Simulation summary

compound & symmetry & system & theory & calculated electronic band gap [eV] \\
\hline
Ag3Sr2BaO6 & C2/m & - & AM05 & 0.00 \\
Bi3Ra2SbO12 & C2 & - & HSE06 & 2.78 \\
Pt2WSi3 & Pmc21 & - & MS0 & 0.00 \\
Cu2RuY8 & - & thin (110)-oriented layer, thickness: approx. 10 Å, indexing: ordered cell, substitution: Gd for outermost Y & HSE06 & 0.00 \\
(100) Nb3Ge2 surface & P4/mbm & 10.2 Å slab & HSE06 & 0.00 \\
Cr5Mo4 & I4/mmm & - & HSE06 & 0.00 \\
Co3Pt4Ni2 & - & (100) film, about 8 Å thick (on the ordered crystal's own axes), with Al for the outermost Pt & HSE06 & 0.00 \\
TaPdF6 & C2/m & 2D slab, layer number N = 1 & vdW-DF3-opt2 & 0.00 \\
RbFrO4 & C2/m & - & HSE06 & 0.00 \\
Mn9SiGe2 & P-3m1 & - & PBEsol+DMFT & 0.00 \\
Ga2ZnSe2S2 & Pm & - & r2SCAN+D3(BJ) & 0.00 \\
AlB3N2P2 & Cm & - & HSE06+D3 & 2.58 \\
(001) Sn4Ni2Pd surface & C2/m & 15.2 Å slab & SG4 & 0.00 \\
AgBSe2 & - & thin (110)-oriented layer, thickness: approx. 8 Å, indexing: ordered cell, substitution: Te for outermost Se & HSE06 & 2.09 \\
BaSiGe & P2/c & - & PBEsol & 0.00 \\
(110) Zr2Hf3CN4 surface & I4mm & 6.8 Å slab & r2SCAN & 0.00 \\
Au5ScY4 & P4/mmm & - & HSE06 & 0.00 \\
(100) Al2Pt2Ba surface & I4/mmm & 8.5 Å slab & HSE06 & 0.00 \\
Sc5GeS4 & - & (110) film, about 12 Å thick ({210} on the underlying cubic axes), with Lu for the outermost Sc & HSE06 & 0.00 \\
(0001) Pt6Y2P surface & R-3m & 11.3 Å slab & HISS & 0.00 \\
PdNi3B2 & Fmm2 & (110) surface, 5.6 Å film & vdW-DF & 0.00 \\
AuAsO3 & C2/m & (100) surface, 7.3 Å film & HSE06 & 1.14 \\
In2Pt & - & thin (101)-oriented layer, ≈11 Å thick, In → Al substitution at the outermost In sites & r2SCAN & 0.00 \\
PbK2SeTe & P21/m & - & HSEsol & 1.54 \\
(0001) Cu2NiMg4 surface & R-3m & 21.0 Å slab & r2SCAN & 0.00 \\
Zr7TaC4 & P3m1 & - & HSE06 & 0.00 \\
Al2Ag2Co & R3m & - & HSE06 & 0.00 \\
(11-20) NbHfCS surface & P-6m2 & 5.0 Å slab & HSE06 & 0.00 \\
Ta6Ru5Rh & - & (100) film, about 12 Å thick ({110} on the underlying tetragonal axes), with Mn for the outermost Ru & HSE03 & 0.00 \\
In5P4As & R-3m & (11-20) surface, 5.8 Å film & LDA & 0.00 \\
(11-20) InSnRbCl6 surface & P312 & 3.5 Å slab & MS1 & 3.20 \\
Ti2Ag5 & I4/mmm & (110) surface, 8.2 Å film & WC & 0.00 \\